crystal, space group, case, theory, result
Sn5Ge2Si3, R3m, at 3 GPa, OFR2, average DOS within approximately ±0.2 eV of the Fermi level 0.150 states/eV per atom
rhombohedral Pb2AlFe4V, R-3m, -, DFT-LDA, average DOS within approximately ±0.2 eV of the Fermi level 0.759 states/eV per atom
cubic AlCu2Ni, F-43m, -, AM05, average DOS within approximately ±0.2 eV of the Fermi level 0.398 states/eV per atom; average v_F 8.142 10⁵ m/s
orthorhombic Al4YAg, Immm, -, HSE, average DOS within approximately ±0.2 eV of the Fermi level 0.352 states/eV per atom